Relaxed structures from a DFT study of interstitial O near the interface of SiO2 on Si(111)

They can include metastable forms and reference structures, such as a clean host or a free molecule. Learned potentials proposed many of the starting structures, and made any amorphous part.

A periodic cell (H6O86Si182), relaxed in r2SCAN:
274
Lattice="11.5491 0 0 0 13.3358 0 -0.2515 0.7446 30.4363" pbc="T T T"
Si 7.604 0.188 0.64
Si 9.537 3.618 0.554
Si 11.43 0.278 0.689
Si 1.952 3.441 0.723
Si 0.024 6.89 0.72
Si 3.744 6.932 0.737
Si 1.85 10.266 0.709
Si 5.604 10.324 0.684
Si 9.581 10.252 0.659
Si 3.772 0.378 0.763
Si 5.669 3.59 0.8
Si 7.612 6.845 0.841
Si 7.587 9.158 1.342
Si 7.641 2.451 1.378
Si 11.454 2.502 1.433
Si 1.842 12.511 1.423
Si 1.889 5.707 1.474
Si 9.605 5.798 1.478
Si 3.749 9.149 1.52
Si 11.487 9.127 1.473
Si 5.665 12.513 1.496
Si 9.536 12.462 1.47
Si 5.652 5.807 1.566
Si 3.815 2.489 1.734
Si 7.617 9.145 3.746
Si 7.644 2.457 3.772
Si 11.472 2.482 3.81
Si 1.87 5.759 3.839
Si 9.585 5.789 3.833
Si 11.476 9.128 3.827
Si 1.846 12.485 3.8
Si 9.546 12.466 3.825
Si 5.682 5.806 3.9
Si 3.774 9.141 3.863
Si 5.688 12.485 3.85
Si 3.791 2.473 4.026
Si 9.554 1.356 4.601
Si 7.639 4.681 4.589
Si 11.488 4.681 4.643
Si 1.848 8.001 4.603
Si 5.712 8.043 4.624
Si 9.535 8.027 4.587
Si 7.617 11.349 4.597
Si 3.758 11.371 4.629
Si 11.476 11.359 4.602
Si 1.824 1.35 4.651
Si 5.742 1.353 4.664
Si 3.776 4.704 4.717
Si 1.837 1.343 7.01
Si 5.732 1.345 7.009
Si 9.557 1.352 6.965
Si 3.783 4.695 7.045
Si 7.643 4.686 6.952
Si 11.49 4.683 6.992
Si 1.858 8.008 6.959
Si 5.717 8.034 6.981
Si 9.55 8.019 6.96
Si 7.632 11.344 6.962
Si 3.772 11.362 6.99
Si 11.476 11.355 6.963
Si 1.841 10.23 7.747
Si 3.783 0.247 7.784
Si 7.647 0.223 7.768
Si 11.46 0.23 7.785
Si 1.852 3.57 7.791
Si 5.728 3.576 7.761
Si 9.556 3.574 7.752
Si 3.786 6.924 7.773
Si 7.63 6.905 7.764
Si 11.482 6.911 7.756
Si 9.556 10.238 7.759
Si 5.704 10.253 7.771
Si 1.861 3.573 10.14
Si 5.738 3.572 10.105
Si 9.562 3.577 10.103
Si -0.046 6.907 10.118
Si 3.793 6.911 10.12
Si 7.634 6.903 10.132
Si 1.839 10.22 10.102
Si 5.711 10.247 10.131
Si 9.565 10.233 10.126
Si 7.645 13.558 10.12
Si 11.461 13.563 10.147
Si 3.787 13.58 10.152
Si 7.654 2.445 10.89
Si -0.079 2.465 10.903
Si 3.808 2.492 10.898
Si 1.88 5.795 10.925
Si 5.7 5.78 10.913
Si 9.576 5.803 10.886
Si -0.076 9.111 10.943
Si 3.772 9.133 10.885
Si 7.639 9.131 10.912
Si 1.846 12.436 10.882
Si 5.72 12.465 10.931
Si 9.538 12.443 10.952
Si 7.673 2.438 13.24
Si 3.827 2.517 13.247
Si 9.601 5.809 13.233
Si 3.768 9.126 13.228
Si 1.845 12.416 13.226
Si -0.068 2.468 13.252
Si 1.904 5.791 13.293
Si 5.701 5.762 13.275
Si -0.082 9.096 13.321
Si 7.646 9.126 13.274
Si 9.519 12.44 13.323
Si 5.725 12.467 13.296
Si 1.898 1.34 13.85
Si 7.684 4.676 13.943
Si 5.727 1.382 14.032
Si -0.034 4.696 14.045
Si 5.697 8.009 13.953
Si 3.788 11.338 14.015
Si 9.579 1.341 14.099
Si 1.877 8.008 14.088
Si 9.524 7.986 14.132
Si -0.101 11.331 14.063
Si 3.792 4.696 14.219
Si 7.599 11.31 14.171
Si 1.935 1.307 16.133
Si 7.697 4.699 16.254
Si 5.652 8 16.269
Si 5.742 1.401 16.378
Si 0.054 4.774 16.392
Si -0.132 11.248 16.418
Si 3.774 11.351 16.355
Si 9.608 1.063 16.46
Si 9.484 7.916 16.527
Si 1.905 8.02 16.456
Si 7.531 11.21 16.585
Si 3.808 4.678 16.688
Si 0.126 13.476 17.044
Si 3.822 13.585 17.045
Si 1.84 10.259 17.1
Si 7.555 13.48 17.134
Si 1.824 3.416 17.166
Si 5.872 3.623 17.221
Si 7.432 6.81 17.162
Si -0.027 6.965 17.258
Si 5.542 10.102 17.266
Si 9.5 10.112 17.316
Si 9.655 3.992 17.375
Si 3.848 7.004 17.362
O 9.61 2.377 17.452
H 3.761 13.604 18.526
O 0.506 13.742 18.637
O 1.512 2.956 18.733
O 6.92 6.49 18.725
O 1.766 10.415 18.73
O 6.263 3.878 18.822
O 7.391 13.769 18.751
O 9.805 4.454 18.928
O 5.265 9.838 18.891
O 4.118 7.451 18.959
O 9.548 9.891 18.963
Si 1.137 1.598 19.538
Si 0.146 6.991 19.624
Si 6.593 5.213 19.699
Si 4.554 8.743 19.882
H 1.146 5.97 20.012
O 0.645 8.462 20.136
O 7.967 11.617 20.086
Si 7.992 13.226 20.131
Si 1.684 9.71 20.172
O 2.456 1.039 20.288
O 10.237 6.608 20.306
O 9.495 13.758 20.325
Si 9.534 5.133 20.366
Si 8.928 10.354 20.385
O 7.935 5.064 20.596
O 3.189 9.275 20.571
O 0.043 1.934 20.671
O 5.298 5.38 20.674
O 5.564 8.493 21.146
O 8.037 9.227 21.122
O 1.18 10.834 21.212
Si 10.553 0.945 21.417
O 10.108 10.754 21.39
O 7.142 13.754 21.363
O 4.72 1.373 21.508
O 10.207 4.34 21.584
Si 3.124 1.443 21.692
Si -0.102 11.377 22.018
O 11.327 12.989 22.007
O 2.683 2.951 22.109
Si 6.726 9.176 22.073
Si 5.146 5.533 22.282
Si 5.996 0.881 22.356
O 9.876 1.883 22.56
O 1.337 6.937 22.606
O 6.312 10.658 22.587
O 6.58 6.134 22.697
O 3.884 6.463 22.726
Si 10.403 3.399 22.871
O 2.636 13.77 22.87
H 0.583 7.375 23.008
O 5.062 4.134 23.093
O 6.583 2.047 23.291
O 0.39 3.293 23.272
O 5.561 13.012 23.315
Si 1.961 3.377 23.503
O 7.067 8.438 23.496
O 0.025 10.864 23.533
Si 2.501 6.379 23.589
Si 6.037 11.59 23.876
O 2.344 4.836 24.002
Si 6.975 6.917 24.036
Si 5.974 3.278 24.116
O 9.699 4.066 24.148
Si 2.284 0.728 24.433
O 8.376 6.351 24.65
O 2.392 2.323 24.654
O 0.761 13.643 24.719
O 7.208 4.065 24.77
O 4.824 11.059 24.797
O 7.338 11.764 24.84
H 9.868 13.096 24.846
O 2.302 10.895 24.945
O 2.379 7.149 25.018
Si 0.722 10.597 24.953
Si 8.613 4.785 25.069
O 5.742 6.63 25.071
O 5.045 2.803 25.349
O 0.584 9.031 25.28
O 3.319 13.261 25.379
Si 3.552 11.671 25.586
Si 11.101 13.073 25.631
O 0.005 11.558 26.039
Si 1.47 7.948 26.088
Si 7.542 11.983 26.435
O 9.043 4.662 26.624
Si 5.701 6.253 26.652
O 7.524 13.551 26.821
Si 5.077 3.221 26.911
O 0.343 7.136 26.947
O 8.942 11.3 26.882
O 5.774 4.684 27.014
O 10.9 13.966 26.952
O 7.018 7.005 27.166
O 2.471 8.607 27.181
O 6.369 11.261 27.25
O 3.764 11.432 27.175
O 4.338 6.775 27.312
O 3.611 3.285 27.559
O 5.899 2.108 27.733
O 8.462 2.421 27.83
O 10.912 3.16 27.786
O 10.629 9.373 27.786
O 1.536 1.755 27.905
Si 9.399 3.72 27.892
Si 7.294 1.341 27.958
Si -0.065 1.661 28.034
Si 3.752 8.089 28.026
O 4.905 9.214 28.013
Si 5.026 10.823 27.992
O 9.463 7.048 28.07
Si 10.903 7.784 28.063
Si 9.304 10.27 28.075
O 8.062 9.232 28.228
Si 7.964 7.62 28.283
Si 2.67 2.611 28.674
O 9.219 4.451 29.331
O 9.46 11.102 29.448
O 7.309 14.033 29.439
O 11.059 1.09 29.483
O 0.007 7.601 29.522
O 3.351 7.718 29.533
O 5.077 11.34 29.512
O 3.497 1.554 29.596
O 1.976 3.795 29.563
O 7.283 7.216 29.674
H 1.622 10.962 29.653
H 5.253 4.353 29.754

A periodic cell (H6O86Si182), relaxed in r2SCAN:
274
Lattice="11.5491 0 0 0 13.3358 0 -0.2515 0.7446 30.4363" pbc="T T T"
Si 7.595 0.194 0.641
Si 9.534 3.622 0.583
Si 11.433 0.284 0.679
Si 1.948 3.454 0.729
Si 0.026 6.899 0.719
Si 3.747 6.925 0.711
Si 1.844 10.276 0.701
Si 5.599 10.335 0.679
Si 9.584 10.264 0.653
Si 3.771 0.391 0.766
Si 5.665 3.597 0.805
Si 7.61 6.848 0.825
Si 7.584 9.166 1.323
Si 7.633 2.457 1.39
Si 11.454 2.505 1.438
Si 1.84 12.52 1.421
Si 1.889 5.718 1.475
Si 9.602 5.811 1.48
Si 3.743 9.148 1.495
Si 11.483 9.137 1.471
Si 5.658 12.523 1.501
Si 9.533 12.474 1.46
Si 5.651 5.816 1.563
Si 3.81 2.5 1.741
Si 7.605 9.161 3.731
Si 7.63 2.472 3.78
Si 11.461 2.495 3.814
Si 1.862 5.777 3.839
Si 9.574 5.809 3.834
Si 11.464 9.145 3.823
Si 3.761 9.152 3.843
Si 1.835 12.501 3.798
Si 9.534 12.484 3.816
Si 5.673 5.823 3.897
Si 5.676 12.502 3.853
Si 3.779 2.49 4.032
Si 9.541 1.371 4.603
Si 7.627 4.7 4.59
Si 11.477 4.698 4.64
Si 1.836 8.02 4.596
Si 9.52 8.049 4.584
Si 5.699 8.062 4.615
Si 3.745 11.383 4.621
Si 7.606 11.364 4.588
Si 11.462 11.377 4.596
Si 1.813 1.364 4.654
Si 5.728 1.369 4.671
Si 3.766 4.722 4.718
Si 1.836 8.036 6.949
Si 1.819 1.363 7.012
Si 5.713 1.367 7.015
Si 9.538 1.373 6.966
Si 3.766 4.718 7.046
Si 7.625 4.712 6.954
Si 11.471 4.707 6.988
Si 9.527 8.049 6.958
Si 5.696 8.058 6.975
Si 3.752 11.382 6.983
Si 7.614 11.365 6.954
Si 11.456 11.379 6.957
Si 9.537 3.598 7.749
Si 11.459 6.94 7.745
Si 1.819 10.256 7.741
Si 7.627 0.242 7.767
Si 3.763 0.267 7.784
Si 11.44 0.251 7.785
Si 1.833 3.593 7.787
Si 5.711 3.601 7.766
Si 7.609 6.934 7.765
Si 3.761 6.952 7.764
Si 5.685 10.277 7.763
Si 9.536 10.268 7.763
Si 11.435 0.252 10.146
Si 1.835 3.599 10.135
Si 5.718 3.603 10.113
Si 9.538 3.606 10.099
Si -0.08 6.946 10.104
Si 3.753 6.946 10.109
Si 7.607 6.942 10.135
Si 1.81 10.254 10.096
Si 5.685 10.276 10.122
Si 9.537 10.277 10.133
Si 7.618 13.579 10.12
Si 3.763 0.27 10.152
Si 3.784 2.52 10.893
Si 7.636 2.463 10.888
Si 11.443 2.489 10.893
Si 1.836 5.825 10.909
Si 5.661 5.824 10.895
Si 9.551 5.835 10.879
Si 3.741 9.168 10.874
Si 7.612 9.174 10.917
Si 11.443 9.15 10.942
Si 1.821 12.467 10.887
Si 5.691 12.488 10.936
Si 9.512 12.485 10.976
Si -0.097 2.489 13.238
Si 3.8 2.548 13.241
Si 7.655 2.454 13.237
Si 5.644 5.818 13.25
Si 9.57 5.843 13.227
Si 3.732 9.168 13.215
Si 1.815 12.45 13.234
Si 1.838 5.825 13.273
Si 11.43 9.143 13.321
Si 7.615 9.185 13.282
Si 5.69 12.49 13.304
Si 9.489 12.499 13.357
Si 1.871 1.375 13.851
Si 7.63 4.708 13.858
Si 5.665 8.066 13.944
Si 5.702 1.406 14.021
Si -0.084 4.698 14.048
Si 3.749 11.368 14.039
Si 1.84 8.043 14.06
Si 9.487 8.025 14.122
Si 11.417 11.379 14.082
Si 9.569 1.398 14.154
Si 3.729 4.741 14.176
Si 7.571 11.369 14.211
Si 1.918 1.359 16.135
Si 7.364 4.856 16.117
Si 5.581 8.154 16.256
Si 5.713 1.43 16.362
Si 0.015 4.718 16.396
Si 1.83 8.047 16.419
Si 11.37 11.35 16.443
Si 3.7 11.383 16.39
Si 9.424 7.951 16.509
Si 9.644 1.362 16.555
Si 3.685 4.773 16.621
Si 7.527 11.358 16.642
Si 3.791 13.615 17.038
Si 5.654 3.67 17.103
Si 7.322 6.926 17.115
Si 1.753 10.273 17.124
Si 0.093 13.59 17.095
Si 1.813 3.457 17.166
O 8.506 4.305 17.167
Si -0.093 6.936 17.184
Si 7.607 13.674 17.214
Si 3.803 7.08 17.321
Si 5.508 10.224 17.308
Si 9.474 10.162 17.313
Si 9.887 3.54 17.475
H 3.75 13.652 18.518
O 0.547 0.457 18.681
O 1.546 2.991 18.745
O 6.091 3.898 18.684
O 6.902 6.501 18.677
O 7.432 0.571 18.84
O 1.66 10.302 18.759
O 4.117 7.453 18.922
O 5.225 9.869 18.919
O 9.572 9.922 18.956
O 10.096 3.727 19.097
Si 0.196 6.815 19.504
Si 1.212 1.637 19.576
Si 6.603 5.161 19.569
H 1.287 5.856 19.802
Si 4.538 8.725 19.876
O 8.024 11.685 20.046
O 10.327 6.219 20.097
O 0.614 8.274 20.136
Si 1.624 9.553 20.183
Si 8.055 13.29 20.183
O 2.562 1.093 20.278
O 8.005 4.823 20.296
Si 9.617 4.757 20.275
O 9.555 0.498 20.394
Si 8.922 10.381 20.365
O 5.389 5.367 20.639
O 3.15 9.185 20.568
O 0.168 1.922 20.772
O 7.996 9.248 21.039
O 5.551 8.468 21.137
O 1.126 10.634 21.264
O 10.061 10.733 21.433
Si 10.673 0.91 21.48
O 4.796 1.376 21.548
O 7.218 13.73 21.457
Si 3.198 1.457 21.709
O 10.053 4.216 21.715
Si 6.731 9.145 22.045
Si -0.114 11.292 22.041
O -0.124 12.903 21.954
O 2.76 2.955 22.154
Si 5.258 5.495 22.244
Si 6.038 0.844 22.419
O 1.454 6.736 22.546
O 6.714 6.065 22.646
O 6.315 10.608 22.602
O 10.079 1.776 22.723
O 4.008 6.425 22.737
H 0.631 7.077 22.902
O 2.67 13.766 22.855
Si 10.471 3.339 22.986
O 5.178 4.082 23.029
O 0.481 3.478 23.272
O 5.546 12.953 23.318
O 6.621 1.965 23.408
O 7.141 8.383 23.438
Si 2.045 3.389 23.55
Si 2.621 6.319 23.596
O -0.02 10.848 23.578
Si 6.038 11.541 23.889
Si 7.075 6.863 23.99
Si 6.018 3.261 24.133
O 2.55 4.795 24.106
O 9.777 3.936 24.305
Si 2.29 0.691 24.416
O 8.469 6.299 24.625
O 2.376 2.28 24.678
O 0.766 13.595 24.676
O 7.253 4.043 24.787
O 4.827 11.006 24.809
O 7.338 11.739 24.849
O 2.299 10.866 24.934
H 9.874 13.064 24.867
O 5.835 6.584 25.022
O 2.396 7.163 24.974
Si 0.716 10.58 24.977
Si 8.662 4.744 25.113
O 5.028 2.872 25.348
O 0.579 9.016 25.301
O 3.324 13.223 25.363
Si 3.551 11.634 25.581
Si 11.118 13.06 25.631
Si 1.492 7.932 26.073
O 0.032 11.555 26.072
Si 7.548 11.972 26.442
Si 5.758 6.265 26.615
O 9.024 4.676 26.685
O 7.533 13.54 26.827
Si 5.097 3.259 26.916
O 8.951 11.29 26.883
O 10.941 13.991 26.929
O 5.823 4.707 27.031
O 0.373 7.12 26.951
O 7.055 7.049 27.133
O 4.382 6.801 27.236
O 2.496 8.593 27.163
O 3.761 11.412 27.173
O 6.373 11.254 27.259
O 3.639 3.328 27.585
O 5.919 2.121 27.703
O 10.923 3.173 27.804
O 10.65 9.369 27.783
O 1.56 1.787 27.898
O 8.489 2.399 27.856
Si 9.404 3.713 27.927
Si 7.3 1.337 27.957
Si -0.04 1.677 28.027
Si 3.778 8.074 28.006
O 4.914 9.215 28.048
Si 5.027 10.824 28
O 9.487 7.049 28.076
Si 10.929 7.78 28.059
Si 9.33 10.271 28.079
Si 7.988 7.624 28.282
O 8.089 9.237 28.259
Si 2.687 2.639 28.68
O 9.218 4.444 29.362
O 9.491 11.117 29.444
O 7.282 14.036 29.44
O 11.085 1.088 29.472
O 0.027 7.606 29.523
O 3.376 7.656 29.503
O 5.07 11.367 29.511
O 3.508 1.576 29.601
O 1.979 3.814 29.57
H 1.603 10.979 29.645
O 7.287 7.201 29.659
H 5.25 4.356 29.76

A periodic cell (H6O86Si182, charge +1, net moment 1 μB), relaxed in r2SCAN:
274
Lattice="11.5491 0 0 0 13.3358 0 -0.2515 0.7446 30.4363" pbc="T T T"
Si 9.537 3.619 0.546
Si 7.602 0.186 0.631
Si 11.427 0.278 0.679
Si 1.951 3.437 0.713
Si 0.025 6.888 0.713
Si 3.743 6.931 0.727
Si 1.849 10.265 0.701
Si 5.601 10.325 0.675
Si 9.58 10.252 0.651
Si 3.769 0.378 0.754
Si 5.671 3.591 0.791
Si 7.613 6.844 0.835
Si 7.59 9.16 1.341
Si 7.646 2.452 1.376
Si 11.458 2.503 1.431
Si 1.843 12.512 1.42
Si 1.896 5.705 1.473
Si 9.611 5.798 1.478
Si 3.751 9.15 1.517
Si 11.491 9.128 1.471
Si 5.668 12.516 1.496
Si 9.538 12.462 1.468
Si 5.657 5.809 1.564
Si 3.823 2.492 1.729
Si 7.616 9.145 3.741
Si 7.643 2.457 3.766
Si 11.47 2.481 3.805
Si 1.869 5.758 3.835
Si 9.584 5.788 3.829
Si 11.475 9.128 3.822
Si 1.844 12.485 3.795
Si 5.686 12.484 3.847
Si 9.543 12.465 3.82
Si 5.681 5.807 3.896
Si 3.772 9.14 3.858
Si 3.789 2.473 4.019
Si 9.556 1.357 4.601
Si 7.642 4.682 4.589
Si 11.491 4.681 4.644
Si 1.851 8.001 4.604
Si 5.714 8.045 4.624
Si 9.537 8.028 4.588
Si 7.619 11.35 4.598
Si 3.759 11.372 4.629
Si 11.478 11.359 4.602
Si 1.826 1.35 4.651
Si 5.745 1.354 4.663
Si 3.779 4.705 4.718
Si 7.642 4.685 6.95
Si 1.836 1.343 7.008
Si 5.73 1.345 7.006
Si 9.556 1.352 6.963
Si 3.782 4.694 7.043
Si 11.489 4.683 6.99
Si 1.857 8.008 6.957
Si 5.716 8.034 6.98
Si 9.549 8.019 6.959
Si 7.631 11.343 6.961
Si 3.77 11.36 6.988
Si 11.475 11.354 6.96
Si 1.842 10.23 7.749
Si 3.784 0.248 7.786
Si 7.649 0.224 7.77
Si 11.462 0.23 7.788
Si 1.854 3.571 7.794
Si 5.73 3.577 7.763
Si 9.558 3.575 7.754
Si -0.065 6.912 7.759
Si 3.788 6.926 7.774
Si 7.632 6.906 7.768
Si 9.558 10.239 7.761
Si 5.705 10.254 7.774
Si 1.859 3.572 10.14
Si 5.737 3.571 10.106
Si 9.561 3.576 10.104
Si -0.048 6.906 10.118
Si 3.792 6.91 10.12
Si 7.632 6.902 10.133
Si 1.837 10.218 10.103
Si 5.71 10.246 10.132
Si 9.563 10.233 10.126
Si 7.643 13.557 10.12
Si 11.459 13.563 10.147
Si 3.786 13.579 10.151
Si 7.655 2.446 10.895
Si -0.078 2.465 10.907
Si 3.81 2.493 10.901
Si 1.882 5.796 10.929
Si 5.702 5.781 10.918
Si 9.578 5.803 10.889
Si -0.075 9.111 10.947
Si 3.772 9.133 10.889
Si 7.64 9.132 10.917
Si 1.847 12.436 10.886
Si 5.721 12.465 10.935
Si 9.54 12.443 10.957
Si 7.671 2.438 13.243
Si 3.826 2.517 13.249
Si 9.6 5.808 13.235
Si 3.765 9.125 13.23
Si 1.842 12.415 13.229
Si -0.07 2.468 13.254
Si 1.903 5.79 13.295
Si 5.699 5.761 13.278
Si -0.085 9.094 13.323
Si 7.645 9.126 13.276
Si 9.517 12.441 13.326
Si 5.723 12.466 13.298
Si 1.899 1.34 13.854
Si 7.685 4.677 13.948
Si 5.728 1.383 14.038
Si -0.033 4.696 14.05
Si 5.697 8.01 13.958
Si 3.789 11.339 14.02
Si 9.581 1.341 14.105
Si 1.878 8.008 14.095
Si 9.525 7.985 14.138
Si -0.1 11.33 14.07
Si 3.793 4.696 14.227
Si 7.6 11.31 14.178
Si 1.933 1.304 16.136
Si 7.697 4.698 16.258
Si 5.65 8 16.272
Si 5.738 1.401 16.382
Si 0.053 4.776 16.395
Si -0.135 11.245 16.423
Si 3.772 11.351 16.358
Si 9.607 1.063 16.466
Si 9.482 7.912 16.531
Si 1.9 8.018 16.46
Si 7.529 11.211 16.59
Si 3.805 4.678 16.691
Si 0.128 13.473 17.049
Si 1.841 10.26 17.107
Si 7.554 13.481 17.142
Si 3.821 13.585 17.053
Si 1.823 3.415 17.171
Si 5.874 3.624 17.227
Si 7.431 6.81 17.167
Si -0.028 6.964 17.267
Si 5.542 10.102 17.273
Si 9.501 10.108 17.323
Si 9.656 3.991 17.382
Si 3.848 7.007 17.369
O 9.614 2.376 17.455
H 3.759 13.603 18.533
O 0.508 13.742 18.639
O 1.509 2.955 18.734
O 6.919 6.49 18.726
O 1.768 10.417 18.733
O 6.265 3.879 18.823
O 7.388 13.772 18.755
O 9.806 4.458 18.93
O 5.262 9.839 18.893
O 4.117 7.453 18.961
O 9.549 9.883 18.965
Si 1.136 1.598 19.544
Si 0.148 6.993 19.636
Si 6.592 5.215 19.705
Si 4.553 8.744 19.889
H 1.151 5.973 20.015
O 0.644 8.468 20.136
O 7.971 11.615 20.072
Si 7.992 13.223 20.134
Si 1.684 9.715 20.179
O 2.456 1.04 20.288
O 10.238 6.61 20.309
O 9.493 13.759 20.325
Si 9.535 5.135 20.372
Si 8.928 10.353 20.387
O 7.935 5.066 20.597
O 3.187 9.276 20.574
O 0.038 1.936 20.67
O 5.295 5.381 20.673
O 5.565 8.494 21.147
O 8.036 9.229 21.123
O 1.18 10.84 21.213
Si 10.549 0.947 21.42
O 10.109 10.758 21.387
O 7.14 13.741 21.367
O 4.721 1.37 21.505
O 10.209 4.343 21.588
Si 3.126 1.443 21.694
Si -0.104 11.381 22.021
O 11.325 12.993 22.009
O 2.685 2.951 22.108
Si 6.725 9.179 22.076
Si 5.144 5.536 22.283
Si 5.994 0.879 22.357
O 9.871 1.886 22.56
O 1.332 6.937 22.603
O 6.308 10.661 22.584
O 6.578 6.139 22.694
O 3.88 6.466 22.722
Si 10.405 3.399 22.874
O 2.636 13.77 22.871
H 0.577 7.371 23.007
O 5.061 4.137 23.093
O 6.586 2.05 23.284
O 0.391 3.289 23.271
O 5.557 13.016 23.322
Si 1.962 3.377 23.503
O 7.066 8.442 23.498
O 0.022 10.866 23.534
Si 2.498 6.38 23.585
Si 6.034 11.591 23.876
O 2.342 4.838 24
Si 6.974 6.92 24.034
Si 5.976 3.279 24.111
O 9.703 4.068 24.152
Si 2.283 0.73 24.433
O 8.375 6.353 24.649
O 2.394 2.325 24.655
O 0.76 13.646 24.718
O 7.208 4.066 24.768
O 4.823 11.059 24.799
O 7.337 11.761 24.839
H 9.866 13.094 24.841
O 2.3 10.894 24.945
O 2.38 7.152 25.014
Si 0.719 10.598 24.954
Si 8.612 4.788 25.066
O 5.741 6.632 25.069
O 5.049 2.799 25.345
O 0.579 9.032 25.282
O 3.316 13.262 25.381
Si 3.549 11.671 25.584
Si 11.098 13.073 25.625
O 0.004 11.56 26.04
Si 1.471 7.95 26.084
Si 7.542 11.982 26.431
O 9.038 4.663 26.624
Si 5.7 6.253 26.648
O 7.526 13.551 26.819
Si 5.079 3.221 26.904
O 0.347 7.134 26.946
O 8.942 11.299 26.881
O 10.893 13.967 26.948
O 5.774 4.684 27.013
O 7.017 7.005 27.166
O 2.471 8.609 27.179
O 3.762 11.432 27.175
O 4.339 6.775 27.313
O 6.371 11.262 27.253
O 3.612 3.284 27.554
O 5.899 2.11 27.733
O 8.464 2.42 27.84
O 10.912 3.162 27.787
O 10.631 9.373 27.788
O 1.533 1.752 27.902
Si 9.398 3.721 27.887
Si 7.293 1.341 27.952
Si -0.069 1.661 28.024
Si 3.752 8.09 28.02
O 4.905 9.215 28.022
Si 5.025 10.825 27.987
O 9.466 7.047 28.071
Si 10.905 7.783 28.057
Si 9.305 10.27 28.07
O 8.064 9.232 28.234
Si 7.967 7.619 28.278
Si 2.669 2.609 28.662
O 9.221 4.454 29.329
O 9.462 11.103 29.446
O 7.305 14.03 29.435
O 11.057 1.091 29.479
O 0.008 7.599 29.52
O 3.347 7.716 29.529
O 5.075 11.344 29.51
O 3.496 1.555 29.592
O 1.979 3.792 29.558
H 1.619 10.962 29.646
H 5.256 4.353 29.746
O 7.288 7.212 29.673
